Computed values

| Crystal | Case | Theory | Remark | Ground-state partial charge on O from Bader analysis [e] | q_Bader(O) with the core hole (hole charge included) [e] |
|---|---|---|---|---|---|
| hydroxylated monoclinic HfO₂ (-111) facet with 2.3 terminal OH and 2.3 μ-OH groups per nm² | surface O atom (bonded to 2 Hf, and to C of the adsorbate; 0.9 Å below the adsorbate-free surface's top heavy atom) beside intact adsorbed CF2, at a coverage of 0.76/nm² | r2SCAN on r2SCAN+rVV10 geometries | at best metastable, as a reacted form is lower; a bond of the surface opens | -1.29 | -0.77 |